According to DFT-HSE06, monoclinic (P21/c) ZrO2 with Al on 3.12% of the cation sites, Ga on 3.12% of the cation sites and compensating vacancies on 1.56% of the O sites (stress-free, one quasi-random Zr30AlGaO63 cell) (remark: not checked against measurements) has a shortest edge of the pseudocubic cell of 5.144 Å, a middle edge of the pseudocubic cell of 5.161 Å and a longest edge of the pseudocubic cell of 5.327 Å.
According to DFT-r2SCAN, (Al,Ti):ZrO₂, tetragonal P42/nmc, 12.5% Al plus 6.25% Ti cation-site substitution with compensating vacancies on 3.12% of O sites (cell and ions relaxed to zero stress, single Zr₂₆Al₄Ti₂O₆₂ SQS cell) (remark: not checked against measurements) has a shortest edge of the pseudocubic cell of 5.052 Å, a middle edge of the pseudocubic cell of 5.069 Å and a longest edge of the pseudocubic cell of 5.245 Å.